Compound, Space group, Case, Functional, Remark, Result
"Gd:Hf0.5Zr0.5O2 in the antipolar Pbca phase, 12.5 cation% Gd, with compensating V_O on 3.12% of O sites", -, "coherent with the (111) plane of the polar phase at +2% biaxial strain, in its own most stable orientation, one SQS supercell (Hf14Zr14Gd4O62)", HSE06 on r2SCAN+rVV10 geometries, not checked against measurements; the polar phase is strongly distorted; 4f levels left out, highest filled level relative to the polar Pca21 film's (aligned at the anions) -0.08 eV; lowest empty level relative to the polar Pca21 film's (aligned at the anions) 0.02 eV
gaseous Ti(NMe2)3, -, name: tris(dimethylamido)titanium, binary-encounter-Bethe (BEB) theory on G0W0 levels//ωB97X-D3(BJ), not checked against measurements, "electron-impact ionization rate coefficient (Maxwellian electrons, kT = 2 eV) 1.7e-15 m³/s; electron-impact ionization rate coefficient (Maxwellian electrons, kT = 3 eV) 9.6e-15 m³/s; electron-impact ionization rate coefficient (Maxwellian electrons, kT = 5 eV) 5e-14 m³/s; electron-impact ionization rate coefficient (Maxwellian electrons, kT = 10 eV) 2.3e-13 m³/s"
alpha-Al2O3, -, "substitutional Zn on the Al site adjacent to an Al vacancy defect, charge -1, spin 3/2, about C1 symmetry, nucleus: O with 4 Al at 1.86 to 2.07 Å, 4.86 Å from the atom with the most spin", DD-PBE0 on HSE06 geometries, the ground state is unsure, isotropic ¹⁷O hyperfine coupling a -12.4 MHz; axial ¹⁷O hyperfine coupling b (A∥ = a + 2b) -7.62 MHz; quadrupole coupling eQVzz/h of ¹⁷O 3.32 MHz; net spin on the atom (in its Voronoi cell) 0.129 electrons
the gas-phase dissociation CoCp(chd) → CoCp + chd, -, "chd: 1,3-cyclohexadiene", B2GP-PLYP-D3(BJ)//ωB97X-D3(BJ), not checked against measurements, bond dissociation energy at 0 K 3.52 eV
gaseous Te(SiMe3)2, -, name: bis(trimethylsilyl)tellurium, binary-encounter-Bethe (BEB) theory on G0W0 levels//ωB97X-D3(BJ), not checked against measurements, electron energy at the peak of the ionization cross section 63 eV
a-GaZnO (Ga:Zn = 5:1), -, "O atom (bonded to 2 Ga and 1 Zn at 1.80 to 2.11 Å), no defects, quench #7", r²SCAN, such values missed their lab check; a learned potential made the glass, quadrupole coupling C_Q of ¹⁷O 4.62 MHz; field-gradient asymmetry η 0.55
amorphous Ga-Zn oxide (Ga:Zn = 1:2), -, "Zn atom (bonded to 5 O; 2.94 Å from the defect) at an O vacancy holding two H (charge +2; as one H on metal and a hydroxyl; the missing O was bonded to 4 Zn; nearest metals Zn at 1.8 Å, Zn at 1.9 Å, Zn at 2.1 Å, Zn at 2.4 Å and Zn at 3.4 Å)", r²SCAN, "not checked against measurements; a learned potential made the glass; without the cell's charged background, about 0.2 eV higher per unit of positive charge; with the core hole its sign may differ", initial-state Zn 1s binding-energy shift (relative to its element's mean in the defect-free film) -0.36 eV; initial-state Zn 1s binding-energy shift (relative to the same atom without the defect) 0.22 eV
gas-phase ligand exchange Ti(CH3)2Cp2 + Si2H6 → TiH(CH3)Cp2 + CH3SiH2SiH3, -, -, r2SCAN-D4//ωB97X-D3(BJ), not checked against measurements, "activation enthalpy at 298 K (from separated reactants, singlet path) 110.9 kJ/mol"
hydroxylated wurtzite ZnO(0001) with a bridging OH density of 5.6 × 10¹⁴ cm⁻², -, "Cl atom (bonded to B, and to Zn of the surface; one of 2 alike) of intact adsorbed BCl3, adsorption density 0.92 nm⁻²", HSE06 ΔSCF on r2SCAN+rVV10 geometries, "its lab check passed, but had no case like this; the slab has an unscreened polarization field; the slab's own field lowers the top's lines by roughly 0.2 eV against the substrate's; at best metastable, as a reacted form is lower; a bond of the surface opens", "core-level Cl 2p3/2 binding energy (from the vacuum level of the adsorbate-free surface, calibrated to one measured line) 201.65 eV"
Pt2Si, I4/mmm, "free-standing 0.81 nm thick (112) film, 4 atomic layers", RPBE on rescaled r2SCAN geometries, -, density of states at the Fermi level 0.377 states/(eV atom)
clean W(110) + 4.7 F/nm², -, "recoil ejection of W from the surface, single MD trajectory, 11.67 eV outward normal recoil of W (10 W-W, 1 W-F surface bonds, depth 1.59 Å below the top atom), cell area 0.85 nm², 0 K", r2SCAN molecular dynamics, -, rise of the W (at 157.01 fs) 3.51 Å; rise of the W (at 199.51 fs) 4.02 Å; rise of the W (at 245.27 fs) 4.50 Å
H-containing Si vacancy near the interface of HfO2 on (001) Si, -, "interface 1 (HfO2 on the upper Si(001) face), 3.1 Å into the Si", HISS, one site in one model; not checked against measurements, binding energy (positive if bound) relative to a free H atom (charge -1 before and after) 3.17 eV; binding energy (positive if bound) relative to a free H atom (charge -2 before and after) 2.86 eV; binding energy (positive if bound) relative to a free H atom (Fermi level at the CBM of Si) 3.10 eV